r²SCAN+rVV10//rev-vdW-DF2 run on loss of one N atom from adsorbed NHN to the Rh(211) surface, leaving NH* and N* (remark: not checked against measurements; the slab's lower magnetic state isn't used) finished: reaction energy E_rxn, non-interacting separate adsorbates = -0.98 eV
LDA run on Hf0.5Zr0.5O2 in the tetragonal P42/nmc structure with Sr replacing 9.38% of the cations, charge-balanced by vacancies on 4.69% of the O sites, stress-free, one quasi-random Zr15Hf14Sr3O61 cell (remark: not checked against measurements; the tetragonal cell is distorted, and is tetragonal only on average; the cell is held, and may deform if free; nearer to cubic than to tetragonal) finished: mean optical dielectric constant = 5.20
ωB97M-V//ωB97X-D3(BJ) run on gas-phase ion-pair formation e⁻ + C6F14 → n-C4F9⁺ + C2F5⁻ + e⁻, parent molecule: perfluorohexane (remark: not checked against measurements) finished: thermodynamic threshold (T = 0 K) = 10.63 eV
ωB97X-D3(BJ) run on gaseous Htfac, name: trifluoroacetylacetone (enol) finished: Hirshfeld net atomic charge on each fluorine = -0.08 e, lowest charge from Hirshfeld population analysis on any C site without bonds to H = 0.08 e, max. Hirshfeld charge per C atom bearing no H = 0.24 e, total Hirshfeld charge of the OH moiety = -0.02 e, total Hirshfeld charge of the CH moiety = -0.06 e, total Hirshfeld charge of the CH3 moiety = 0.09 e
r²SCAN-D4/SMD//B3LYP-D4 run on aqueous cleavage of the In-O bond of In(OH)2(H2O)-OSn(OH)3 (a cluster model of an oxide of In, Ga, Zn or Sn, such as IGZO or ITO) by H3PO4, 3 further explicit waters, etchant at 1 mol/L, a path on which the metal first binds the new group (remark: this method missed its lab check; in ωB97M-V/SMD it lies below a neighboring minimum, so is no barrier from that side; includes the metal's uptake of water; the metal may hold too few waters; forms with a further bridge, which can be much lower, were left out) finished: free energy of the In–O bond-forming transition state TS1 relative to the isolated reactants at 25 °C = -96.1 kJ/mol
r²SCAN+rVV10 run on clean Si-Co-Si trilayer-terminated CoSi2(111) with adsorbed GeH4, coverage 0.91 per nm², intact (remark: at best metastable, as a reacted form is lower in r2SCAN+rVV10) finished: surface preparation energy (distortion to the adsorption geometry) = 0.00 eV, energy cost of distorting the adsorbate from its free geometry to its adsorbed geometry = 0.00 eV, adsorbate-slab interaction energy, excluding deformation energies = -0.21 eV, change in nonlocal dispersion energy on adsorption = -0.15 eV, change in zero-point vibrational energy on adsorption = 0.02 eV, top harmonic vibrational wavenumber of the adsorbate = 2158 cm-1
ωB97M-V with measured sublimation enthalpies and rev-vdW-DF2's formation energy of the solid run on reaction Ni(tmeda)Cl2(g) + 5/2 AlH(CH3)2(g) → NiAl(s) + 5/6 Al(CH3)3(g) + 2/3 AlCl3(g) + tmeda(g) + 5/2 CH4(g), tmeda: tetramethylethylenediamine (remark: this method missed its lab check) finished: reaction enthalpy at 298 K = -4.65 eV
HSE06-D3(BJ)//r²SCAN+rVV10 run on H-covered diamond(001)-2×1, neutral N atom on C's site, 1.01 nm² cell (remark: r2SCAN+rVV10 missed its lab check; a carrier lies partly on the slab's underside; its electronic state is in doubt) finished: energy of the atom in the outermost layer relative to the ninth layer = -0.54 eV, E(layer 4, under a dimer row) − E(layer 9) = -0.04 eV
HSE06 on r²SCAN geometries run on amorphous InGaZnO4, O atom (bonded to 2 In, 1 Ga and 1 Zn at 1.93 to 2.34 Å), defect-free, quenched sample 1 (remark: such values missed their lab check; a learned potential made the glass) finished: oxygen-17 quadrupolar coupling C_Q = 4.95 MHz
r²SCAN+rVV10 run on bare Ru(0001), reaction Ru(chd)(CO)3 → Ru(chd)(CO)2* + CO* (Ru(chd)(CO)3 = tricarbonyl(1,3-cyclohexadiene)ruthenium) at a full inhibitor layer of bis(dimethylamino)dimethylsilane (bound by SiMe2(NMe2)2 → SiC6H17N2* + ½ H2; 1.9 per nm²), 1.57 nm² cell (remark: not checked against measurements; the inhibitors move aside, over an unknown barrier; the top may be a constrained point on the way into the layer) finished: ETS relative to the separated reactants = 0.35 eV, inhibitor-induced shift in transition-state energy (inhibited minus uninhibited surface, each at its best site) = 4.42 eV
PBEsol on r²SCAN+rVV10 geometries run on 180° DW on (10-10) in wurtzite-type Al0.870B0.130N, the zigzag inversion boundary IDB*, one random arrangement of 216 sites (remark: not checked against measurements) finished: γDW = 241 mJ/m², average Peierls-type barrier for one-step motion of a flat domain wall = 464 mJ/m²
r²SCAN run on SiGe (F-43m) with Ga on 6.25% of the Si sites (1.5×10²¹ cm⁻³), ordered alloy, periodic array of neutral dopants, at the undoped r2SCAN lattice, no spin-orbit coupling (remark: the same calculation in HSE06 missed its lab check) finished: calculated Eg(doped) − Eg(undoped), taken between host-like band edges = -0.080 eV
rev-vdW-DF2 run on H2 adsorbed on Ni/Si-terminated NiSi(111) precovered with 2.6 Si per nm², 1.16 nm² cell finished: H–H bond distance in the adsorbate = 0.75 Å
B2GP-PLYP-D3(BJ)//ωB97X-D3(BJ) run on gaseous Co(iPr-amd), name: (N,N'-diisopropylacetamidinato)cobalt (remark: not checked against measurements; a ground state's spin is unsure; spin-contaminated; an electronic state is unsure) finished: anion VDE = 0.73 eV
transition-state theory on r²SCAN+rVV10 run on TiN(100) (clean surface), MoO2Cl2 adsorbed on a full inhibitor layer of butylphosphonic acid (bound by BuPO3H2 → PC4H10O3* + ½ H2; 5.6 per nm²), 1.78 nm² cell, gas at 10 Pa (remark: not checked against measurements; with estimated vibrations) finished: log10 of the equilibrium fractional coverage by the intact molecule at 400 °C, ignoring reactions = -9.5
r²SCAN+rVV10//rev-vdW-DF2 run on the reaction Ta(NH)Br5* + H* → Ta(NH)Br4* + HBr* on N-terminated ε-TaN(10-11) (remark: this method puts whole depositions too far uphill) finished: reaction energy E_rxn, non-interacting separate adsorbates = -0.13 eV
harmonic transition-state theory on optB88-vdW//rev-vdW-DF2 run on elementary step *Al(CH3)2 + *MoF6 → *Al(CH3)2F + *MoF5 on the Mo(110) surface (remark: the same calculation in rev-vdW-DF2 missed its lab check on barriers; a pose with a barely broken bond is lower; only an estimate, as no saddle converged) finished: log10(k_rev/s⁻¹) at 300 °C, per site at unit coverages = -5.0
r²SCAN run on amorphous oxide of In and Zn in the atomic ratio 1:3, O atom (bonded to 1 In and 3 Zn; 2.70 Å from the defect) at interstitial H (charge -1; as H on metal; nearest metals Zn at 1.7 Å, Zn at 1.8 Å, In at 2.7 Å, Zn at 2.7 Å and Zn at 2.9 Å) (remark: such values missed their lab check; a learned potential made the glass; usually not the lowest form at this charge) finished: oxygen-17 quadrupolar coupling C_Q = 2.86 MHz, EFG asymmetry parameter η = 0.84
BEEF-vdW on rev-vdW-DF2 geometries run on clean (0001) facet of α-phase Al2O3, ordered monolayer of C6H6O (R-OH → RO* + H*, R = phenyl, H* on a surface anion), 5.11 molecules per nm², 2 per cell (remark: this kind of calculation missed its lab check; such changes were mostly too negative) finished: work function change upon coating (vacuum level shift, no band bending) = 1.63 eV
r²SCAN+rVV10 run on Hf0.5Zr0.5O2:Ce (12.5 cat%) in the monoclinic P21/c phase, stress-free, one quasi-random Hf14Zr14Ce4O64 cell finished: volumetric mass density = 7.789 g/cm^3, effective IR-active phonon frequency = 331 cm-1
PBEsol on rescaled r²SCAN geometries run on ZrN [Fm-3m], free-standing 0.44 nm diameter [111] nanowire, 10 atoms per repeat, as Zr5N5 (remark: this method missed its lab check on elements' work functions; counted from a Fermi level inside its gap) finished: work function = 3.02 eV
LDA run on wurtzite AlN co-doped with Zn (8.33% of cation sites) and Ti (8.33% of cation sites), (0001) film at -1% biaxial strain, one quasi-random Al40Zn4Ti4N48 cell (remark: the same calculation in r2SCAN+rVV10 missed its lab check) finished: k_t² = 7.2 %
ωB97M-V/SMD//B3LYP-D4 run on the transition state in the aqueous cleavage of the Y-O bond of Y(OH)F(H2O)-OY(OH)2(H2O) (a cluster model of Y2O3) by OH⁻, 3 further explicit waters, etchant at 1 mol/L, hydrolysis; at this point: Y-O breaks finished: Wiberg bond index of the Y–O bond to the leaving group = 0.07, IAO partial charge of the central Y = 1.48 e, IAO-derived partial atomic charge on the O being displaced = -0.89 e
r²SCAN+rVV10//rev-vdW-DF2 run on SiCHCH2 adsorbed on Cu(111) (remark: the same calculation in rev-vdW-DF2 missed its lab check) finished: E_form (ref. CH4(g), SiH4(g), H2(g)) = 2.38 eV
r²SCAN run on α-quartz SiO2 [P3221, #154], arsenic at the silicon position (As_Si), net spin 1 μB at charge 0 and 0 μB at charge -1 (remark: one charge is never the lowest (negative U)) finished: ΔQ (0/-1) = 3.12 amu^½ Å, largest shift in atomic position between the relaxed 0 and -1 charge states = 0.24 Å
r²SCAN+rVV10 run on a free-standing (011) film of 8 cation layers cut from polar orthorhombic (Pca21) HfO2, polar axis c, with 3 × (O replaced by NH) on each face per 37 Å² cell (remark: not checked against measurements) finished: cation layer 1–2 spacing change vs. bulk (layer 1 at the positive polar face) = -15.6 %, cation layer 2–3 spacing change vs. bulk (layer 1 at the positive polar face) = 4.7 %, cation layer 3–4 spacing change vs. bulk (layer 1 at the positive polar face) = 7.1 %, cation layer 4–5 spacing change vs. bulk (layer 1 at the positive polar face) = -3.9 %, cation layer 5–6 spacing change vs. bulk (layer 1 at the positive polar face) = -0.3 %, cation layer 6–7 spacing change vs. bulk (layer 1 at the positive polar face) = 4.8 %
HSE06 run on wurtzite GaN co-doped with Mg (8.33% of cation sites) and Hf (8.33% of cation sites), stress-free, one quasi-random Ga40Mg4Hf4N48 cell, single domain (remark: not checked against measurements) finished: piezoelectric tensor component e33 = 1.23 C m⁻², piezoelectric tensor component e31 = -0.48 C m⁻², piezoelectric tensor component e15 = -0.28 C m⁻², substrate-clamped piezoelectric coefficient (e31,f) = -0.88 C m⁻²
r²SCAN on r²SCAN+rVV10 geometries run on Pca2_1 ZrO2 (111) slab in vacuum (5 cation layers), polar axis c, in-plane lattice relaxed, with areas as cut, bare (remark: not checked against measurements) finished: relative energy of the parent bulk polymorph, referenced to bulk monoclinic P21/c = 50.0 meV per cation, vacuum level offset ΔE_vac (positive polar face minus negative polar face) = -1.56 eV
LAK on r²SCAN geometries run on amorphous Ga-Zn oxide (Ga:Zn = 5:1), Ga atom (bonded to 4 O; 3.27 Å from the defect) at an O vacancy holding two H (charge +2; as one H on metal and a hydroxyl; the missing O was bonded to 2 Ga and 2 Zn; nearest metals Ga at 1.8 Å, Zn at 2.2 Å, Ga at 2.3 Å, Zn at 2.5 Å and Ga at 3.2 Å) (remark: such values missed their lab check; a learned potential made the glass) finished: ⁷¹Ga quadrupole coupling C_Q (eQV_zz/h) = 15.0 MHz
r²SCAN run on an O vacancy in amorphous Ga-Zn oxide (Ga:Zn = 2:1), mean over sites (remark: a learned potential made the glass; not checked against measurements) finished: lowest one-hop vacancy diffusion barrier, q = +2 = 0.77 eV
LAK on r²SCAN geometries run on amorphous In-Zn oxide (In:Zn = 1:1), Zn atom (bonded to 4 O at 1.98 to 2.00 Å), defect-free, quenched sample 4 (remark: such values missed their lab check; a learned potential made the glass) finished: C_Q(⁶⁷Zn) = -10.7 MHz
r²SCAN-D4//ωB97X-D3(BJ) run on gas-phase dissociative ionization e⁻ + MeNHNH2 → NHMe + NH2⁺ + 2 e⁻, parent molecule: methylhydrazine finished: thermodynamic threshold (T = 0 K) = 13.45 eV